Simulation summary

PBEsol run on IrO2 in Pa-3, (110) surface, 6.9 Å film finished: mean NN distance = 1.929 Å, z_max − z_min of the slab's atomic positions = 6.457 Å, shortest nearest-neighbor distance = 1.885 Å
PBE run on TiNiSi2 in Pmn21, (100) slab, film thickness 3.8 Å finished: mean NN distance = 2.379 Å, z_max − z_min of the slab's atomic positions = 2.293 Å, shortest nearest-neighbor distance = 2.292 Å
PBE+D3(BJ) run on 3R-NbSe2, 2D sheet, 1-layer finished: mean NN distance = 2.599 Å, distance between the outermost atomic planes = 3.367 Å, unit cell dimension a = 3.429 Å
PBEsol run on TiAlN2 in P3m1, (11-20) slab, film thickness 9.5 Å finished: mean NN distance = 1.878 Å, z_max − z_min of the slab's atomic positions = 7.980 Å, shortest nearest-neighbor distance = 1.808 Å